DFT results

PBE+D3(BJ) run on HfZr3Se8 in P-3m1, sheet, 3 layers finished: conduction band minimum below the vacuum level = 5.24 eV
PBE+D3 run on AlB3N2P2 (010) in Cm, no. 8, slab thickness = 6.1 Å finished: conduction band minimum below the vacuum level = 3.95 eV
r²SCAN+D3(BJ) run on rhombohedral bismuth selenide, 2D form, 2 monolayers finished: conduction band minimum below the vacuum level = 5.04 eV
DFT (PBE) run on GaAlP2 (100) in Pmn21, no. 31, slab thickness = 5.8 Å finished: conduction band minimum below the vacuum level = 4.43 eV